TaNbO₅ (#6), Br_O (next to 2 Ta), 1/20 substitution; MACE-MPA-0 (machine-learned potential) (remark: doubtful); substitution energy: 4.16 eV
Ga2S2Te (I41md), Sn substituting for Ga, 1 in 12; SevenNet-l3i5+D3(BJ) (machine-learned potential); substitution energy: 0.85 eV
ScBi2FeO6 (R3), Ti substituting for Fe, 1 in 4; PBE (remark: doubtful); substitution energy: -5.31 eV
α-PbO2-type SnO₂ (#60), In_Sn, 1/8 substitution; BLYP (remark: doubtful: it includes the strain energy of another functional's geometry); substitution energy: 1.91 eV